DFT results

Within r2SCAN+rVV10, a film of orthorhombic CrB(010) on orthorhombic Sr₃Sn₂O₇(100) (remark: this method failed a lab check: work of separation) is found to have a work of separation of 1.20 J/m². Ge(001)/NiGe(010) heterointerface with Al atoms occupying Ge sites (sheet concentration of 1.55×10¹⁴ atoms/cm²) was studied in DFT (r2SCAN) (remark: the Fermi level reaches a band edge; a lone dopant may differ; an idealized interface; this method failed its lab check), where its shift of the electron barrier (doped less clean) equals 0.02 eV. the Ag(111)/TiO₂(110) (brookite structure) interface was studied in r2SCAN+rVV10, where its spacing equals 2.06 Å. amorphous Al0.7B0.3O1.5 on GaN was studied in dielectric-dependent PBE0 (remark: a learned potential made the glass), where its calculated insulator gap equals 8.160 eV. Pnma Ca2Sn(001) on I4/mmm BaO2(001) was studied in r2SCAN+rVV10, where its work of separation equals 2.16 J/m², its shortest distance across equals 2.06 Å and its interface dipole equals -0.07 eV. a film of triclinic Ca₂V₂O₇(101) on cubic Rb₂PbCl₆(100) was studied in r2SCAN+rVV10, where its work of separation equals 0.64 J/m², its shortest distance across equals 2.71 Å and its interface dipole equals 0.57 eV. Within r2SCAN+rVV10, a film of orthorhombic PbZrO₃(100) on cubic CdTe(110) is found to have a work of separation of 0.32 J/m², a shortest distance across of 2.24 Å and an interface dipole of -0.31 eV. Al0.6875Ga0.3125P/GaP on AlAs0.1875P0.8125(001) was studied in HSE06 with spin–orbit coupling, where its electron barrier from the first layer into the second equals 0.323 eV, its hole barrier from the first layer into the second equals -0.434 eV, its calculated first layer's gap equals 2.150 eV and its calculated second layer's gap equals 2.040 eV. a film of Cr₃Si on Ge(111) was studied in r2SCAN with HSE06 band edges, where its electron barrier equals 0.60 eV and its hole barrier equals 0.05 eV. monoclinic GaTe(201̄) deposited on orthorhombic Ba₃P₄(110) was studied in r2SCAN+rVV10 with HSE06 band edges, where its valence offset (film less substrate) equals -0.99 eV and its conduction offset (film less substrate) equals -0.41 eV. Within r2SCAN+rVV10 with HSE06 band edges, hexagonal AgCoO₂(0001) deposited on orthorhombic PbO(100) is found to have a valence offset (film less substrate) of 1.47 eV and a conduction offset (film less substrate) of 1.37 eV. a film of trigonal Se(101̄0) on tetragonal NdOBr(001) was studied in r2SCAN+rVV10, where its work of separation equals 0.19 J/m², its shortest distance across equals 3.48 Å and its interface dipole equals -0.02 eV.